First-principles data

formula & symmetry & case & functional & remark & result \\
\hline
tetragonal NiLaSi (100) & I4$_1$md & film thickness 10.5 Å & PBE & - & electron work function 3.39 eV \\
ZrTe5 & Cmcm & neutral Zr interstitial, 36-atom cell, Te-rich & LDA & doubtful: it includes the strain energy of another functional's geometry & defect formation energy 2.46 eV \\
rhombohedral Al$_3$In$_2$P$_4$As (11$\bar{2}$0) & R3m & film thickness 4.0 Å & PET-OMat-S+D3(BJ) (machine-learned potential) & - & E$_{surf}$ 0.79 J/m^2 \\
tetragonal Zn$_2$Mg$_3$O$_5$ & I4/mmm & Cd atom occupying a Mg lattice site (site 1 of 2), 1 of 15 replaced & r2SCAN+rVV10 & - & substitutional energy 4.13 eV \\
1T-IrTe$_2$ (10$\bar{1}$0) & - & film thickness 6.8 Å & optB88-vdW & - & near-Fermi-level density of states (DOS, window half-width ≈ 0.2 eV) 0.420 states/eV per atom \\
CuAu-ordered InGaP2 & P-4m2 & - & PBEsol & - & mixing energy relative to GaP and InP in the F$\bar{4}$3m structure 24.39 meV atom⁻¹ \\
trigonal ZrHf$_3$S$_4$Se$_4$ & P3m1 & 2D slab, 1-layer slab & r2SCAN+rVV10 & doubtful & electron affinity χ 5.04 eV \\
zincblende AlP (110) & - & film thickness 3.9 Å & r2SCAN+D3(BJ) & doubtful: it includes the strain energy of another functional's geometry & E$_{surf}$ 0.95 J/m^2 \\
ZrSSe & P3m1 & sheet, 1 layer & HSE06@PBE & - & ionization energy 6.21 eV \\
orthorhombic WTaO$_4$ & Cmmm & - & LDA & doubtful: it includes the strain energy of another functional's geometry & formation energy per atom -2.61 eV/atom \\
orthorhombic TiZrSi$_4$ (010) & Amm2 & film thickness 7.2 Å & PBEsol & - & E$_{surf}$ 2.14 J/m^2 \\
monoclinic Mg$_2$Cd$_2$S$_3$Te & Pm & - & PBEsol & - & incompressibility 52 GPa \\
orthorhombic Hf$_3$N$_2$O$_3$ & Cmcm & - & HSE03 & - & theoretical maximum bandgap in the neighbourhood of the Fermi energy 4.371 eV; theoretical energy gap between occupied and unoccupied states 4.371 eV \\
hexagonal Ga$_2$SeS & P6$_3$mc & 2D slab, thickness of 4 layers & r2SCAN+rVV10 & doubtful & ionization energy 5.30 eV \\
trigonal WMo$_2$TaCN$_3$ & P3m1 & - & PET-OMat-S (machine-learned potential) & - & formation energy per atom -0.49 eV/atom \\
orthorhombic NbTaAsP & Imm2 & - & r2SCAN & - & V/N 16.6 Å³/atom \\